At the r2SCAN + SOC level, Fr3LaNb2O8 in P-3m1 shows a r2SCAN gap with the coupling of 4.83 eV.
According to r2SCAN + SOC, rhombohedral BiSc3(BO3)4 in #155 has a r2SCAN gap with the coupling of 3.28 eV.
At the r2SCAN + SOC level, hexagonal KAs4O6Br in #191 shows a r2SCAN gap with the coupling of 3.63 eV.
At the r2SCAN + SOC level, SrCaZnAs2 in Cmc21 shows a r2SCAN gap with the coupling of 0.98 eV.
According to r2SCAN + SOC, orthorhombic RbYbI3 in #62 has a r2SCAN gap with the coupling of 0.40 eV.
At the r2SCAN + SOC level, argyrodite Cu7PSe6 in #198 shows a r2SCAN gap with the coupling of 0.31 eV.
According to r2SCAN + SOC, NaUO2(AsO4) in P-1 has a r2SCAN gap with the coupling of 2.24 eV.
At the r2SCAN + SOC level, rhombohedral TlBa2ReO6 in #148 shows a r2SCAN gap with the coupling of 1.55 eV.